DFT results

Compound  Symmetry  Method  E_form [eV/atom]
orthorhombic KCuUSe3 (potassium copper uranium selenide)  No. 63  r2SCAN+rVV10  -1.31
hexagonal InTaS2 (indium tantalum sulfide)  No. 194  r2SCAN+rVV10  -0.98
monoclinic Pb2UTeO8  No. 14  r²SCAN  -1.97
tetragonal MgGaAlS4 (magnesium gallium aluminum sulfide)  No. 82  r²SCAN  -1.23